First-principles data

Formula	Symmetry	Case	Method	Result
K2InNpO6	Fm-3m	237Np Mössbauer spectrum	DFT-r2SCAN	neptunium isomer shift referenced to NpAl2 -81 mm/s; e²qQ for Np 0.00 mm/s
Ba2LaNpO6	P21/c	Np-237 Moessbauer spectrometry	DFT-r2SCAN	neptunium isomer shift referenced to NpAl2 -38 mm/s
NpOS	P4/nmm	237Np Mössbauer spectrum	DFT-r2SCAN	neptunium isomer shift referenced to NpAl2 -2 mm/s
KBaNpS4	I4mm	237Np Mössbauer spectrum	r²SCAN+rVV10	neptunium isomer shift referenced to NpAl2 -23 mm/s
NpOCl4	I4/m	Np-237 Moessbauer spectrometry	r²SCAN+rVV10	neptunium isomer shift referenced to NpAl2 -50 mm/s
RbZn2NpCl8	R-3	Np-237 Moessbauer spectrometry	DFT-r2SCAN	neptunium isomer shift referenced to NpAl2 31 mm/s
TlNiNpSe3	P21/m	Np-237 Moessbauer spectrometry	r²SCAN+rVV10	neptunium isomer shift referenced to NpAl2 11 mm/s
K2NpIr3O12	R-3m	237Np Mössbauer spectrum	DFT-r2SCAN	neptunium isomer shift referenced to NpAl2 -59 mm/s
Rb3Sr2NpO6	C2/m	Np-237 Moessbauer spectrometry	DFT-r2SCAN	neptunium isomer shift referenced to NpAl2 -35 mm/s
Cs3Ac2NpTe6	C2/m	237Np Mössbauer spectrum	r²SCAN+rVV10	neptunium isomer shift referenced to NpAl2 26 mm/s
Cs3Sc2NpSe6	C2/m	Np-237 Moessbauer spectrometry	r²SCAN+rVV10	neptunium isomer shift referenced to NpAl2 22 mm/s
Rb3InNp3S8	R-3m	Np-237 Moessbauer spectrometry	r²SCAN+rVV10	neptunium isomer shift referenced to NpAl2 12 mm/s
Rb2PtNpO6	I4/mmm	Np-237 Moessbauer spectrometry	DFT-r2SCAN	neptunium isomer shift referenced to NpAl2 -68 mm/s
Ra2SrNpO6	P21/c	237Np Mössbauer spectrum	DFT-r2SCAN	neptunium isomer shift referenced to NpAl2 -63 mm/s
Na3LaNp2Se6	C2/m	Np-237 Moessbauer spectrometry	r²SCAN+rVV10	neptunium isomer shift referenced to NpAl2 23 mm/s
LiNp2Cl11	Ibam	Np-237 Moessbauer spectrometry	r²SCAN+rVV10	neptunium isomer shift referenced to NpAl2 -26 mm/s
NaLa2NpO6	P21/c	Np-237 Moessbauer spectrometry	DFT-r2SCAN	neptunium isomer shift referenced to NpAl2 -38 mm/s
LiNpCu2P2	P-3m1	Np-237 Moessbauer spectrometry	DFT-r2SCAN	neptunium isomer shift referenced to NpAl2 20 mm/s
K2NpS4	I4/mmm	Np-237 Moessbauer spectrometry	r²SCAN+rVV10	neptunium isomer shift referenced to NpAl2 -35 mm/s
Tl2SrNpS4	P2/m	Np-237 Moessbauer spectrometry	r²SCAN+rVV10	neptunium isomer shift referenced to NpAl2 -2 mm/s
Fr2Pd3NpS6	Fmmm	Np-237 Moessbauer spectrometry	r²SCAN+rVV10	neptunium isomer shift referenced to NpAl2 -5 mm/s
Rb2NpTa3O12	R-3m	Np-237 Moessbauer spectrometry	DFT-r2SCAN	neptunium isomer shift referenced to NpAl2 -83 mm/s; e²qQ for Np 8.38 mm/s; V_zz(Np) 4.28 ×10²¹ V/m²; η of the EFG at Np 0.00
Rb2Tm2NpS6	C2/m	Np-237 Moessbauer spectrometry	r²SCAN+rVV10	neptunium isomer shift referenced to NpAl2 -4 mm/s
Rb3Np2PuS6	C2/m	Np-237 Moessbauer spectrometry	r²SCAN+rVV10	neptunium isomer shift referenced to NpAl2 21 mm/s